When HMe-amd adsorbed on Co/Si-terminated CoSi(100) (HMe-amd: N,N'-dimethylacetamidine) is calculated with RPBE//rev-vdW-DF2 (remark: the same calculation in rev-vdW-DF2 missed its lab check), the Ead (negative = bound) is -0.38 eV and the ΔE_form with CH₄, NH₃ and H₂ gases as the energy reference is 4.94 eV.

We ran r2SCAN on r2SCAN+rVV10 geometries on an O atom (in HMgO; bonded to H and Mg, and to Zn of the surface) of the adsorbed product of the step O-Mg(C5H5)* + H2O → O-Mg(OH)* + CpH (earlier: MgCp2 binds at O-H and loses Cp as CpH) on amorphous InGaZnO₄ surface with OH at an areal density of 6.9 nm⁻² (θ = 0.86 nm⁻²) (remark: one small patch, and a learned potential made the glass; the surface is metastable, as it has a lower form; the product may have lower forms) and found that its Bader charge on O in the ground state is -1.38 e, its final-state Bader charge of O, including the core-hole charge is -0.99 e and its Bader electrons gained by the adsorbate upon core-hole creation (overestimates the charge transfer) is 0.23.

We ran DFT-PBEsol on tetragonal (P42/nmc) HfO2 with Y on 6.25% of the cation sites and F on 3.12% of the anion sites (stress-free, one quasi-random Hf30Y2O62F2 cell) (remark: the same calculation in r2SCAN+rVV10 missed its lab check; the tetragonal cell is distorted, and is tetragonal only on average; the cell is held, and may deform if free) and found that its average clamped static dielectric constant is 33.5, its lowest principal low-frequency permittivity at constant strain, electronic plus ionic is 21.0, its intermediate principal static dielectric constant at constant strain is 36.0 and its largest eigenvalue of the static dielectric tensor at fixed strain is 43.6.

When the exchange reaction NbCl₅(g) + AlH₃(g) → NbHCl₄(g) + AlH₂Cl(g) is calculated with transition-state theory with Eckart tunneling on CCSD(T)//ωB97X-D3(BJ) (remark: not checked against measurements; in ωB97M-V at 300 °C it's limited by collisions, so only an upper bound; overstated, as the saddle lies below the reactants; its basis overbinds saddles with such heavy atoms, so the barrier is probably too low), the log10 k at 100 °C (high-pressure limit, k in cm³ molecule⁻¹ s⁻¹) is -9.4, the log10 k at 200 °C (high-pressure limit, k in cm³ molecule⁻¹ s⁻¹) is -9.3, the log10 k at 300 °C (high-pressure limit, k in cm³ molecule⁻¹ s⁻¹) is -9.3 and the log10 k at 400 °C (high-pressure limit, k in cm³ molecule⁻¹ s⁻¹) is -9.2.

When B on Si's site next to Zn on Si's site in diamond cubic Si (Fd-3m) (charge 0, spin 1/2, about Cs symmetry, nucleus: Si with 3 Si at 2.32 to 2.36 Å and 1 Zn at 2.42 Å, with the most spin, mean of 2 alike) is calculated with DFT-HSE06 (remark: the ground state is unsure; probably depends on the cell's size), the spin density integrated over the atom's Voronoi cell is 0.165 electrons, the integrated s spin density inside the atomic PAW sphere is 0.007 electrons, the integrated p spin density inside the atomic PAW sphere is 0.070 electrons and the d-orbital spin population in the atom's PAW sphere is 0.002 electrons.

When the RuI₂(CO)⁺ + CO + 2e⁻ channel in electron ionization of gas-phase RuI₂(CO)₂ is calculated with PBE0-D3(BJ)//ωB97X-D3(BJ) (remark: not checked against measurements; a ground state's spin is unsure), the thermodynamic threshold (T = 0 K) is 10.48 eV.

We ran DFT-r2SCAN on 4H-SiC (P63mc) with Te on 2.08% of the Si sites (1.0×10²¹ cm⁻³) (periodic array of neutral dopants, site beside 4 C (hexagonal), at the undoped r2SCAN lattice, site symmetry 3m) (remark: not checked against measurements; another form is close in energy, and other methods may prefer it) and found that its average Te nearest-neighbor distance is 2.139 Å, its minimum nearest-neighbour distance of Te is 2.095 Å, its longest bond length around Te is 2.272 Å, its off-centre displacement of tellurium is 0.36 Å, its average first-nearest-neighbor (1NN) distance at the host site prior to substitution is 1.888 Å and its average linear lattice strain if the cell were allowed to relax is 0.377 %.

We ran ωB97M-V//ωB97X-D3(BJ) on the gas-phase dissociative ionization e⁻ + SiMe(OSiH3) → Si(OSiH3) + CH3⁺ + 2 e⁻ (remark: not checked against measurements) and found that its thermodynamic threshold (T = 0 K) is 12.97 eV.

We ran r2SCAN+rVV10 on a shorted metal-insulator-metal capacitor with TiN(110) electrodes and a wurtzite AlN(0001) dielectric (8 cation planes thick, rock-salt TiN strained to fit the film, abrupt single-domain model, at the interface that the polarization points toward) (remark: not checked against measurements; the electrode is strained by up to 6.0%) and found that its N(film)–Ti(electrode) contacts per unit interface area is 3.6 per nm², its length of the shortest contact between nitrogen in the film and titanium in the electrode is 2.59 Å and its mean contact distance d(N_film–Ti_electrode) is 2.63 Å.

When the reaction MoO(N(CH3)2)* → Mo(N(CH3)2)* + O* on Mo(321) is calculated with RPBE//rev-vdW-DF2, the activation energy from the adsorbed reactant is 0.52 eV.

We ran TASK on N-vacancy defect near the interface between Si₃N₄ and Si(001) (at a depth of 0.2 Å in amorphous Si₃N₄ from interface 2, 3-fold coordinated by Si) (remark: one site in one model; one charge is only metastable; the same calculation in HSE06 missed its lab check) and found that its (+3/+2) charge transition level above the Si VBM is -0.20 eV.

We ran harmonic transition-state theory on r2SCAN+rVV10//rev-vdW-DF2 on the reaction Al(CH₃)₂Cl* + RuCl₄* → Al(CH₃)₂Cl₂* + RuCl₃* on the Al-terminated RuAl(100) surface (remark: the same calculation in rev-vdW-DF2 missed its lab check on barriers; a bond is so stretched that an adsorbate may be little more than its pieces; close to its periodic image, so may depend on the cell's size; further bonds break past the saddle) and found that its log10(k_rev/s⁻¹) at 300 °C, per site at unit coverages is 6.1.

We ran DFT-HSE06 on C40 NbSi₂ (remark: not checked against measurements) and found that its SF, summed over both spins is 15.0 Å⁻², its vF (Fermi-surface average) is 5.71 ×10⁵ m/s and its Fermi-level DOS per atom is 0.276 states/(eV atom).

We ran rev-vdW-DF2//r2SCAN+rVV10 on tricarbonyl(trimethylenemethane)ruthenium adsorbed on a full inhibitor layer of benzaldehyde (bound by benzaldehyde → C7H5O* + ½ H2; 2.5 per nm²), less one molecule per cell, on bare Ru(0001) surface (surface cell area 1.57 nm²) (remark: not checked against measurements; it binds more strongly between the inhibitors) and found that its molecular E_ads, negative for exothermic adsorption is -0.65 eV.

When the Sc_Ga-Hᵢ complex in GaN (charge -1, Cs symmetry, local vibrational mode: the highest of 4, mainly a stretch of Sc-H) is calculated with DFT-r2SCAN, the Δω_harm (H→D at the defect) is -467.2 1/cm and the harmonic H/D frequency ratio with the defect's H replaced by D is 1.398.

We ran DFT-r2SCAN on a primary knock-on nitrogen atom in Si₃N₄ (β-Si₃N₄, PKA off the threefold axes and bonded to 3 Si, 182-atom supercell, 0 K, recoil direction [-0.5 1 -0.5 -0.02], 62° from the direction to a bonded neighbor, impact parameter 0.0 Å with the N atom 4.8 Å ahead, single trajectory, PKA energy 29.7 eV) (remark: not checked against measurements) and found that its trajectory maximum of E_pot − E_pot(perfect crystal) is 24.72 eV.